Computed values

monoclinic Nb<sub>7</sub>V<sub>3</sub> (C2/m, monoclinic) by DFT-PBEsol → elastic Debye temperature 247.6 K
trigonal ZnCdSr<sub>2</sub>O<sub>2</sub>Se<sub>2</sub> (P3m1, trigonal), on the lattice of Sr2CdZnO2S2 by hybrid DFT (HSE06) → elastic Debye temperature 284.5 K
monoclinic SnHgCu<sub>2</sub>SeS<sub>2</sub>Te (Cm, monoclinic) by DFT (r2SCAN) → elastic Debye temperature 216.7 K
hexagonal PbAu (P6<sub>3</sub>/mmc, hexagonal) by DFT (r2SCAN) → elastic Debye temperature 127.6 K